DFT results

r2SCAN meta-GGA predicts that Fe2 In3 La3 (space group C2/m, no. 12) has a shear elastic modulus of 24.3 GPa, an E of 63.2 GPa, a Poisson's ratio of 0.30, a crystallographic density D_x of 6.99 g cm⁻³, a bulk modulus of elasticity of 50.2 GPa and a universal anisotropy index A^U of 2.3.